First-principles data

an isolated pair of neutral Cl and Cs atoms, lowest electronic state found, positive if the Cs end is positive by scalar-relativistic r²SCAN → dipole moment with the atoms 0.25 Å apart 2.79 D, dipole moment with the atoms 0.3 Å apart 1.33 D, dipole moment with the atoms 0.35 Å apart -4.79 D, dipole moment with the atoms 0.4 Å apart -4.92 D, dipole moment with the atoms 0.45 Å apart -5.03 D, dipole moment with the atoms 0.5 Å apart -3.59 D